Simulation summary

Formula, Symmetry, Case, Method, Remark, Result, experiment
cubic barium titanium oxide, "Pm-3m, No. 221", -, DFT (PBEsol), doubtful: it includes the strain energy of another functional's geometry, energy relative to the Amm2 phase 1.11 meV per atom, -
MgCd2Cu2HgO6, "Cm, No. 8", -, SevenNet-l3i5 (machine-learned potential), -, average volume per atom 14.5 Å^3/atom, -
PbSi2Ge3, "I-4m2, No. 119", I-4m2 ordering, MACE-MPA-0 (machine-learned potential), -, average volume per atom 24.6 Å^3/atom, -
Mg3MnO4 (magnesium manganese oxide), "Pm-3m, No. 221", +2% equibiaxial strain in (001), rigid-ion Morse (force field), -, E_strain 6.876 meV per atom; mean in-plane normal stress in the tension-positive convention 5.298 GPa, -
CrGaF5 (chromium gallium fluoride), "Immm, No. 71", -, DFT (PBE), -, magnetic moment per atom 0.57 μB per atom, -
Ba2TiTaO6 (barium titanium tantalum oxide), "P4/mmm, No. 123", -, SevenNet-l3i5 (machine-learned potential), -, average volume per atom 13.7 Å^3/atom, -
CdI2-type tin(IV) selenide, -, -, HSE06 hybrid DFT, -, calculated VBM–CBM gap 1.04 eV, band gap 1.0 eV
HfNi6Ge4Si2, "P6/mmm, No. 191", -, DFT (PBE), -, "calculated gap between occupied and unoccupied bands at the sampled k-points (may overestimate the band gap, reported as 0 below 0.1 eV) 0.00 eV", -
Ga2PAs, "P3m1, No. 156", +2.4% equibiaxial strain in (0001), GFN1-xTB (tight binding), without LO-TO splitting, highest phonon wavenumber at q = 0 (without LO–TO splitting) 296 cm^-1, -
InFeCrO4, R3m, -, MS2, -, D(E) averaged from about 0.2 eV below to about 0.2 eV above EF 0.649 states/eV per atom; electron spin polarization in an energy window around EF -60.84 %; largest on-site spin moment 3.775 μB, -
ZrTi2Nb2N5 (zirconium titanium niobium nitride), "R3m, No. 160", -, PET-MAD-S 1.6 (machine-learned potential), -, lowest optical phonon frequency at Γ (imaginary shown as negative) 104.0 cm^-1, -
In2Ga3AlSb6 (indium gallium aluminum antimonide), "P3m1, No. 156", -, PBE+D3(BJ), doubtful, C44 22.21 GPa; Poisson's ratio (Hill) 0.306; Vickers hardness predicted by an empirical model 3.163 GPa; aggregate compressional wave velocity VP 3.768 km/s; transverse sound velocity vt of the polycrystalline aggregate 1.993 km/s; θD from elastic constants 210.3 K, -
Pd-Ga-Sn compound Pd3Ga2Sn2, "Cm, No. 8", -, SevenNet-l3i5 (machine-learned potential), -, shear modulus (VRH average) 15.67 GPa; VRH Young's modulus 44.29 GPa; Poisson's ratio (Hill) 0.413; aggregate compressional wave velocity VP 3.533 km/s; transverse sound velocity vt of the polycrystalline aggregate 1.357 km/s; θD from elastic constants 170.5 K, -
Ga2AlPAs2, I-4m2, -1.2% biaxial strain in the (100) plane, DFT (PBEsol), doubtful, direction-averaged optical dielectric constant 11.18; orientationally averaged refractive index in the long-wavelength limit 3.343, -
Hf2FeCo3, P63/mmc, -, DFT (PBE), -, unit cell dimension a 4.937 Å; lattice parameter c 7.781 Å, -
LaLuAl2O6 (lanthanum lutetium aluminum oxide), "I-42m, No. 121", "(100) in-plane biaxial strain of +2.4%, no out-of-plane cell relaxation", PET-OMat-S (machine-learned potential), -, E_strain 17.41 meV per atom; mean in-plane normal stress in the tension-positive convention 10.36 GPa, -